Calculated properties

Ruddlesden–Popper (RP) compound Ca<sub>5</sub>Sn<sub>4</sub>O<sub>13</sub>, stress-free, space group Cmc21, the ideal Ruddlesden-Popper cell's axes a ≤ b by PBEsol on r²SCAN+rVV10 geometries (remark: not checked against measurements) => mean Born effective charge of O along a -2.23 e, mean Born effective charge of O along b -2.23 e, mean Born effective charge of O along c -2.16 e
hydroxylated wurtzite ZnO(10-10), with 3.0 terminal OH, 3.0 bridging OH and 3.0 H<sub>2</sub>O per nm² of surface, surface O atom (bonded to H and Zn, and to Al of the adsorbate; donating an H bond to O; level with the adsorbate-free surface's top heavy atom) beside the adsorbed product of the step O-H* + AlMe2(OiPr) → O-AlMe(OiPr)* + CH4, coverage 0.75 per nm² by HSE06 ΔSCF on r²SCAN+rVV10 geometries (remark: its lab check passed, but had no case like this; the product may have lower forms) => core-level O 1s binding energy (from the vacuum level of the adsorbate-free surface, calibrated to one measured line) 536.27 eV, core-level O 1s binding-energy shift (relative to the substrate's own line) 1.32 eV